Within r²SCAN+rVV10, the reaction C-H* + RuO4 → C-(RuO4·H)* at a full inhibitor layer of (dimethylamino)dimethyl(octyl)silane (bound by SiMe2(nOct)(NMe2) + H* → SiC10H23* + C2H7N; 0.7 per nm²) on methylated amorphous SiO2 (a model of SiOCH), with 2.8 Si-CH3 and 1.4 OH per nm² (1.45 nm² cell) (remark: an unconfirmed saddle; one patch of a glass that a learned potential made; the slab may have a lower form) is found to have a reacting H-O distance at the transition state of 1.11 Å, a reacting O-C distance at the transition state of 2.31 Å and a reacting C-H distance at the transition state of 1.48 Å.